Compound	System	Functional	Remark	Result
ZnTe	Al atom occupying a Zn lattice site neighboring a H interstitial (Al_Zn–H_i), ground-state configuration in each charge state	DD-r2SCAN	the pair may not be bound; not checked against measurements	relaxation volume (charge +2, Fermi level at the valence band top) 27.3 Å³; relaxation volume (charge +2, Fermi level at the conduction band bottom) 61.1 Å³; slope of the formation energy with tensile biaxial strain in the (001) plane (charge +2, Fermi level at the valence band top, minimum over orientations) -88 meV/%; slope of the formation energy with tensile biaxial strain in the (001) plane (charge +2, Fermi level at the valence band top, maximum over orientations) -75 meV/%; slope of the formation energy with tensile strain under uniaxial stress along [110] (charge +2, Fermi level at the valence band top, minimum over orientations) -53 meV/%; slope of the formation energy with tensile strain under uniaxial stress along [110] (charge +2, Fermi level at the valence band top, maximum over orientations) -33 meV/%
uncovered rutile SnO2(110) slab	band of the Hf-Cl stretch of Cl bonded to Hf (one mode per cell) at the reacting site after the step HfCl4 → HfCl3* + Cl*, supercell cross-section 1.3 nm²	r2SCAN+rVV10	such values missed their lab check in r2SCAN+rVV10; the product may have lower forms	harmonic wavenumber 405 cm-1